Computed values

Formula & Case & Theory & Remark & in-plane ε_min relative to the bulk lattice parameters, tensile positive [%] & Maximum principal in-plane strain vs. the bulk lattice (tensile > 0) [%] & Energy gain on in-plane lattice relaxation [meV per cation] \\
\hline
a free-standing (110) film of 2 cation layers cut from tetragonal (P42/nmc) HfO2 & indexed on a 3.6 × 3.6 × 5.2 Å cell, in-plane lattice relaxed, with areas as cut, bare & r2SCAN+rVV10 & not checked against measurements; the film left that phase as it relaxed, and what it became depends on the search & -9.97 & 8.44 & 500.6 \\